Calculated properties

At the HSE06 hybrid DFT level, neutral Sb on the P site (Sb_P) in rhombohedral Al5PAs2Sb2 (R3m, No. 160) (70-atom cell, μi = μi(pure element)) (remark: doubtful: it includes the strain energy of another functional's geometry) shows a formation energy of 0.61 eV.
At the HSE06 hybrid DFT level, neutral Sn on the Ag site (Sn_Ag) (site 6 of 7) in orthorhombic AuAg12Sn3 (Amm2, No. 38) (32-atom cell, μi = μi(pure element)) (remark: doubtful: it includes the strain energy of another functional's geometry) shows a formation energy of 0.15 eV.
According to DFT (PBEsol), a neutral Zn vacancy defect (Vac_Zn) in tetragonal YPd2Zn4 (P4_2/mnm, No. 136) (28-atom cell, μi = μi(pure element)) has a formation energy of 1.32 eV.
At the DFT (PBEsol) level, neutral Ti on the Ta site (Ti_Ta) in hexagonal Ti6TaAlC4 (P-6m2, No. 187) (48-atom cell, μi = μi(pure element)) shows a formation energy of -0.11 eV.
At the HSE06 hybrid DFT level, a neutral Sc vacancy (next to 3 P and 3 S) in Sc6P2S3O (P-1) (36-atom cell, from the pure elements) (remark: doubtful: it includes the strain energy of another functional's geometry) shows a formation energy of 2.60 eV.
At the r2SCAN meta-GGA level, neutral Hf on the Zr site (Hf_Zr) in hexagonal HfZrAsP (P-6m2, No. 187) (32-atom cell, μi = μi(pure element)) shows a formation energy of 0.32 eV.
At the DFT-LDA level, a neutral Zr vacancy in L12 ZrAl3 (Pm-3m) (32-atom cell, Al-rich) shows a formation energy of -0.19 eV.
According to r2SCAN meta-GGA, neutral Sn on the Rh site (Sn_Rh) in orthorhombic RhPtPdSn (Pmmm, No. 47) (32-atom cell, μi = μi(pure element)) has a formation energy of 0.06 eV.
According to DFT (PBEsol), a neutral Ti vacancy defect (Vac_Ti) in tetragonal TiW7 (P4/mmm, No. 123) (32-atom supercell, Ti-rich conditions) has a formation energy of 4.60 eV.
According to PET-OMat-S (machine-learned potential), a neutral S vacancy defect (Vac_S) (site 6 of 6) in rhombohedral Cd4Hg3S6Se (R3m, No. 160) (42-atom cell, μi = μi(pure element)) has a formation energy of 1.64 eV.
At the DFT (PBEsol) level, a neutral Mn self-interstitial (Mn_i) in orthorhombic YMnSi (Pnma, No. 62) (24-atom cell, μi = μi(pure element)) (remark: doubtful) shows a formation energy of 1.69 eV.
According to r2SCAN+SOC, a neutral Si vacancy defect (Vac_Si) in trigonal RuAl6Si2 (P31m, No. 157) (27-atom cell, μi = μi(pure element)) has a formation energy of 1.40 eV.